First-principles data

The reaction SiCl4(g) → SiCl3* + Cl* (dissociative adsorption) at the two atoms of the upper terrace's last dimer (bare Si and bare Si) on otherwise H-passivated Si(001)-2×1 surface with rebonded SB steps (4.73 nm² surface cell) was studied in r²SCAN+rVV10, where its length of the new Si-Si bond in the product equals 2.33 Å and its length of the new Cl-Si bond in the product equals 2.08 Å.

The reaction SiHCl3(g) → SiHCl2* + Cl* (dissociative adsorption) at the two atoms of one dimer (bare Si and bare Si) on otherwise hydrogen-terminated silicon (001)-(2×1) with one carbon atom just below the adsorption site (2.36 nm² surface cell) was studied in r²SCAN+rVV10, where its length of the new Si-Si bond in the product equals 2.33 Å and its length of the new Cl-Si bond in the product equals 2.08 Å.